First-principles data

Na4MgTe2BrCl (I4mm)
functional: PBE+D3(BJ)
K0: 29 GPa

AlGa5As6 (Cm)
functional: PET-OMat-S (machine-learned potential)
K0: 61 GPa

Ge2 Ni1 Pd1 (Pmm2)
functional: GGA-PBE
K0: 125 GPa

Fe2GeSi (P21)
functional: MACE-MPA-0 (machine-learned potential)
K0: 155 GPa

ordered In₀.₄Ga₀.₄Al₀.₂As (R3m)
functional: PET-OMAD-S (machine-learned potential)
K0: 59 GPa

ordered Cs₁.₅Rb₂.₅PbCl₆ (R32)
functional: PET-MAD-S 1.6+D3(BJ) (machine-learned potential)
K0: 17 GPa

Al2 C2 Ti1 W3 (P3m1)
functional: GGA-PBEsol
K0: 200 GPa

ordered Cd₀.₂₅Hg₀.₇₅S (P4̄3m)
functional: Stillinger-Weber (force field)
K0: 67 GPa